First-principles data

Crystal  System  Theory  Remark  Initial-state O 1s binding-energy shift (relative to its element's mean in the defect-free film) [eV]  Initial-state O 1s binding-energy shift (relative to the same atom without the defect) [eV]
InGaZnO4 (amorphous)  O atom (bonded to 1 In, 1 Ga and 2 Zn; to 1 In, 1 Ga and 1 Zn without the defect; 3.73 Å from the defect) at an O vacancy holding one H (charge -1; as H on metal; the missing O was bonded to 1 In, 1 Ga and 1 Zn; nearest metals In at 1.8 Å, Zn at 1.9 Å, Ga at 2.1 Å, In at 2.7 Å and In at 3.5 Å)  r²SCAN  not checked against measurements; a learned potential made the glass; it may ionize in a larger cell; metals trap two of the electrons, and in HSE06 such forms are almost never as stable as charge +1; without the cell's charged background, about 0.2 eV higher per unit of positive charge; with the core hole its sign may differ  0.26  -0.01
amorphous In-Ga-Zn oxide (In:Ga:Zn = 2:1:2)  O atom (bonded to 2 In and 1 Zn; 3.00 Å from the defect) at an O vacancy (charge +2; the missing O was bonded to 1 In, 1 Ga and 1 Zn; nearest metals Zn at 2.3 Å, Ga at 2.7 Å, In at 3.0 Å, In at 3.1 Å and Ga at 3.4 Å)  r²SCAN  not checked against measurements; a learned potential made the glass; without the cell's charged background, about 0.2 eV higher per unit of positive charge; with the core hole its sign may differ  -0.21  0.21
amorphous In-Ga-Zn oxide (In:Ga:Zn = 1:1:2)  O atom (bonded to 2 In and 1 Ga; 2.46 Å from the defect) at interstitial H (charge -1; as H on metal; nearest metals Ga at 1.7 Å, In at 1.9 Å, Zn at 2.7 Å, In at 3.1 Å and Zn at 3.2 Å)  r²SCAN  not checked against measurements; a learned potential made the glass; usually not the lowest form at this charge; without the cell's charged background, about 0.2 eV higher per unit of positive charge; with the core hole its sign may differ  -0.04  -0.27